DFT results

## Hf2 Sb1 in I4/mmm, #139, (001) face, film thickness 4.7 Å
HSEsol results
remark: doubtful: it includes the strain energy of another functional's geometry
surface energy: 2.52 J/m²

## Ni1 Rh3 Ru4 in P-6m2, #187, (11-20) face, film thickness 5.4 Å
PBEsol results
surface energy: 3.32 J/m²

## Ir3 Mg1 Y3 Zn2 in Amm2, #38, (010) face, film thickness 18.3 Å
HSE12s results
remark: doubtful: it includes the strain energy of another functional's geometry
surface energy: 1.41 J/m²

## Ir1 Zr2 in I4/mcm, #140, (101) face, film thickness 6.4 Å
PBEsol results
surface energy: 2.02 J/m²

## Ir1 Ni5 Zn4 in P4/mmm, #123, (110) face, film thickness 7.4 Å
PET-OMat-S (machine-learned potential) results
surface energy: 1.79 J/m²

## Co1 Cu2 Pt2 in R-3m, #166, (10-11) face, film thickness 9.2 Å
PBEsol results
surface energy: 2.12 J/m²

## C1 Si2 Sn1 in Fmm2, #42, (100) face, film thickness 9.2 Å
HISS results
remark: doubtful: it includes the strain energy of another functional's geometry
surface energy: 1.15 J/m²

## Ir4 Sc3 Ti1 in P4/mmm, #123, (110) face, film thickness 8.7 Å
r²SCAN results
surface energy: 2.02 J/m²

## Al1 La2 Si1 in Pmc2$_1$, #26, (010) face, film thickness 6.1 Å
r²SCAN results
surface energy: 1.07 J/m²

## Ni5 Ta1 in Cmmm, #65, (100) face, film thickness 3.6 Å
PBEsol results
surface energy: 2.73 J/m²

## Mo3 Si4 Zr2 in P2$_1$/c, #14, (010) face, film thickness 10.1 Å
HSE06 results
remark: doubtful: it includes the strain energy of another functional's geometry
surface energy: 2.42 J/m²

## Sn1 Zr3 in Cmcm, #63, (001) face, film thickness 10.3 Å
HSE06 results
remark: doubtful: it includes the strain energy of another functional's geometry
surface energy: 1.64 J/m²

## Mo2C in P-31m, (10-10) surface, 4.5 Å film
HSE06 results
remark: doubtful: it includes the strain energy of another functional's geometry
surface energy: 3.36 J/m²

## Al3 Ca3 Sn2 Zn1 in P-62m, #189, (10-10) face, film thickness 6.3 Å
SCAN+rVV10 results
remark: doubtful: it includes the strain energy of another functional's geometry
surface energy: 0.99 J/m²

## Zr2CrN3 in Immm, (001) surface, 9.3 Å film
r²SCAN results
surface energy: 2.69 J/m²

## Ba1 Ge2 Ni1 in R-3m, #166, (11-20) face, film thickness 4.1 Å
HSEsol+SOC results
remark: doubtful: it includes the strain energy of another functional's geometry
surface energy: 0.87 J/m²

## Na1 O1 in Immm, #71, (010) face, film thickness 14.5 Å
r²SCAN results
surface energy: 0.58 J/m²

## Cu3 Ni2 Y2 in C2/m, #12, (100) face, film thickness 4.4 Å
HSE06 results
remark: doubtful: it includes the strain energy of another functional's geometry
surface energy: 1.04 J/m²

## Br1 Li1 O2 Po1 in P2$_1$/m, #11, (001) face, film thickness 7.2 Å
HISS results
remark: doubtful: it includes the strain energy of another functional's geometry
surface energy: 0.87 J/m²

## Au2 Pd1 Sb2 Sn2 in C2/m, #12, (110) face, film thickness 11.9 Å
r²SCAN+SOC results
remark: doubtful: it includes the strain energy of another functional's geometry
surface energy: 0.67 J/m²

## NaCl-type UAs, (001) face, film thickness 8.5 Å
MACE-MPA-0 (machine-learned potential) results
surface energy: 0.96 J/m²

## Ga2 Mo1 Ti3 in Cmmm, #65, (100) face, film thickness 8.5 Å
PET-OMAD-S (machine-learned potential) results
surface energy: 2.01 J/m²

## B1 N2 Sc1 in P3m1, #156, (11-20) face, film thickness 9.1 Å
PBEsol results
surface energy: -1.61 J/m²

## Ga4 Sc1 V2 in I4/mmm, #139, (101) face, film thickness 16.0 Å
LDA results
remark: doubtful: it includes the strain energy of another functional's geometry
surface energy: 1.88 J/m²

## Fe4 Hf5 Nb1 in P4/mmm, #123, (110) face, film thickness 4.4 Å
HSE06 results
remark: doubtful: it includes the strain energy of another functional's geometry
surface energy: 2.48 J/m²

## Fe1 Ir1 Ru1 Si1 in F-43m, #216, (110) face, film thickness 4.2 Å
PET-OMat-S (machine-learned potential) results
surface energy: 1.85 J/m²

## ordered Sn$_{0.4}$Ge$_{0.6}$Te in Cm, #8, (010) face, film thickness 8.5 Å
HISS results
remark: doubtful: it includes the strain energy of another functional's geometry
surface energy: 0.18 J/m²

## Al1 N5 Sc2 Y2 in C2/m, #12, (100) face, film thickness 9.4 Å
PET-OMAD-S (machine-learned potential) results
surface energy: 2.71 J/m²

## Au1 Ca1 Zn3 in Cmcm, #63, (110) face, film thickness 20.5 Å
SevenNet-0 (machine-learned potential) results
surface energy: 0.61 J/m²

## Ir1 Ta4 in I4/m, #87, (100) face, film thickness 10.7 Å
PBEsol results
surface energy: 3.00 J/m²

## Pd1 Se2 Sn1 in R-3m, #166, (11-20) face, film thickness 5.9 Å
PET-OMat-S (machine-learned potential) results
surface energy: 0.31 J/m²

## RhSn2 in Fm-3m, (311) surface, 11.4 Å film
HSE12s results
remark: doubtful: it includes the strain energy of another functional's geometry
surface energy: 1.15 J/m²